Simulation summary

Calculations on an m-ZrO2 (001) slab in vacuum (P21/c, 2 cation layers) (with 2 adsorbed H2O per face in a 27 Å² surface unit cell) with LDA on r2SCAN+rVV10 geometries (remark: the same calculation in r2SCAN+rVV10 missed its lab check; the bare film is only metastable) yield a ΔE_ads per H2O vs. the bare slab (exothermic if negative) of -1.991 eV.
Calculations on a vacuum-separated Hf0.5Zr0.5O2 (100) slab containing 6 cation planes and constructed from the non-centrosymmetric orthorhombic structure (space group Pca2_1) (spontaneous polarization along c, Hf/Zr/Hf/Zr plane sequence, top and bottom surfaces each with 4 H2O added per 26 Å²) with PBEsol on r2SCAN+rVV10 geometries (remark: the same calculation in r2SCAN+rVV10 missed its lab check; the bare film is only metastable) yield a ΔE_ads per H2O vs. the bare slab (exothermic if negative) of -1.037 eV.
Calculations on a vacuum-separated HfO2 (001) slab containing 6 cation planes and constructed from the tetragonal structure (space group P42/nmc) (each surface loses 1 O per 25 Å² cell and gains 2 Cl per O lost, hkl referred to a 3.6 × 3.6 × 5.2 Å cell) with LDA on r2SCAN+rVV10 geometries (remark: not checked against measurements; the bare film is only metastable; it may have no barrier to the lower form; only metastable) yield an E(products) − E(reactants) per O replaced by 2 Cl when the clean slab reacts with HCl and liberates H2O of -0.787 eV.
Calculations on a 4-cation-layer (10-10) free-standing slab of La2O3 in the hexagonal P-3m1 phase (2×1 slab supercell, top and bottom each binding 5 H2O per 48 Å² cell, (hkl) in the 3.9 × 3.9 × 6.1 Å setting) with r2SCAN on r2SCAN+rVV10 geometries (remark: the same calculation in r2SCAN+rVV10 missed its lab check; the bare film is only metastable) yield a ΔE_ads per H2O vs. the bare slab (exothermic if negative) of -1.510 eV.
With LDA on r2SCAN+rVV10 geometries, we obtain for the 10-cation-layer free-standing (110) slab of NaCl-type GaN (Fm-3m) (2×2 slab, coverage of 5 H2O per 50 Å² on each face) (remark: the same calculation in r2SCAN+rVV10 missed its lab check; the bare film is only metastable) a ΔE_ads per H2O vs. the bare slab (exothermic if negative) of -3.001 eV.